Simulation summary

[PBE] NaAgCl2 in Amm2 (remark: doubtful: it includes the strain energy of another functional's geometry): formation enthalpy = -1.09 eV atom⁻¹
[SCAN] Ru2CoNi2Si10 in R3m, #160 (remark: doubtful: it includes the strain energy of another functional's geometry): formation enthalpy = -0.36 eV atom⁻¹
[PBEsol] Re3N2S3 in P-62m, #189: formation enthalpy = 0.60 eV atom⁻¹
[PET-OMAD-S (machine-learned potential)] Sn4Ge3Si3 in Imm2, #44: formation enthalpy = 0.10 eV atom⁻¹
[PBE] RuVO4 in Cmmm, #65: formation enthalpy = -1.69 eV atom⁻¹
[PBEsol] Na2TaNbO6 in P4mm, #99: formation enthalpy = -2.61 eV atom⁻¹
[rev-vdW-DF2] VPtSe4 in P-3m1, #164: formation enthalpy = -0.50 eV atom⁻¹
[PBE+U] Ni2PbSn2O8 in R-3m: formation enthalpy = -1.21 eV atom⁻¹
[WC] CuPt-ordered InGaSb2: formation enthalpy = -0.08 eV atom⁻¹
[LAK] WRuIrCo in Pmmm, #47: formation enthalpy = -0.03 eV atom⁻¹
[MS2] HfSi3C4 in P-4m2 (remark: doubtful: it includes the strain energy of another functional's geometry): formation enthalpy = -0.09 eV atom⁻¹
[r2SCAN+D4] hexagonal GaTe in P63/mmc, #194 (remark: doubtful: it includes the strain energy of another functional's geometry): formation enthalpy = -0.41 eV atom⁻¹; vs observed: GaTe (C2/m): formation enthalpy -78.8 kJ/mol (298 K, calorimetry)
[MS2] TiPb2NbO6 in Pmm2, #25: formation enthalpy = -2.26 eV atom⁻¹
[PBE] SnSi2C3 in P3m1 (remark: doubtful: it includes the strain energy of another functional's geometry): formation enthalpy = 0.66 eV atom⁻¹
[LDA] AgScOSe in Pmm2, #25 (remark: doubtful: it includes the strain energy of another functional's geometry): formation enthalpy = -1.28 eV atom⁻¹
[r2SCAN] Ti2GaB in P63/mmc, #194: formation enthalpy = -0.47 eV atom⁻¹
[PBEsol] AgAu7O4 in P2/m, #10: formation enthalpy = 0.07 eV atom⁻¹
[PBE+U] MnNiAs2O6 in C2/c, #15: formation enthalpy = -1.55 eV atom⁻¹
[PBEsol] Sr2ZrSnO6 in Amm2, #38: formation enthalpy = -2.81 eV atom⁻¹
[r2SCAN+rVV10] SnCdS2 in Cm, #8 (remark: doubtful: it includes the strain energy of another functional's geometry): formation enthalpy = -0.59 eV atom⁻¹
[LDA] InGaTe2 in I222: formation enthalpy = -0.23 eV atom⁻¹
[MACE-MPA-0 (machine-learned potential)] Cu3In2GaO6 in C2/m, #12: formation enthalpy = -1.32 eV atom⁻¹
[PBE] HgTiPt2 in Fm-3m, #225: formation enthalpy = -0.41 eV atom⁻¹
[LDA] RuCu4Al7 in Pmmm (remark: doubtful: it includes the strain energy of another functional's geometry): formation enthalpy = -0.11 eV atom⁻¹